Si(001)-2×1 with all other surface sites capped by H, band of the bend of GeH bonded to three Si (2 modes per cell) at the reacting site after the step Cl* + H* → HCl(g) (with one atom from each of two neighbouring top atoms that aren't dimerised (SiH-Cl and GeH-H); each site atom also has an outer H), 2.4 nm² cell; GGA-PBEsol (remark: not checked against measurements; the product may have lower forms; rough, from few k-points); IR intensity per cell summed over both in-plane directions: 430 km/mol
NH2/NH-terminated β-Si3N4(0001) (6.0 NH2 nm⁻², 6.0 NH nm⁻²), band of the symmetric N-C stretch of CH3 bonded to N (mixed with the rock of CH3 bonded to N; 2 modes per cell) at the reacting site after the step N-H* + SiMe2(NMe2)2 → N-SiMe(NMe2)2* + CH4, 1.5 nm² cell; GGA-PBEsol (remark: not checked against measurements; the product may have lower forms); infrared intensity per cell for polarization perpendicular to the surface: 38 km/mol
a-SiO2 (4.1 OH/nm²), band of the rock of CH2 bonded to C and Si (the higher in wavenumber of 2 such; one mode per cell) at the reacting site after the step O-H* + Si(nPr)(OMe)3 → O-Si(nPr)(OMe)2* + MeOH, 1.5 nm² cell; rev-vdW-DF2 (remark: not checked against measurements; one small patch, and a learned potential made the glass; the product may have lower forms); infrared intensity per cell for polarization perpendicular to the surface: 0.2 km/mol
hydroxylated monoclinic HfO2(-111), with 2.3 terminal OH and 2.3 bridging OH per nm², band of the O-H stretch of OH bonded to Hf (one mode per cell) at the reacting site before the step O-H* + HfCl4 → O-HfCl3* + HCl, 1.3 nm² cell; GGA-PBEsol (remark: not checked against measurements; rough, from few k-points); IR intensity per cell summed over both in-plane directions: 9.8 km/mol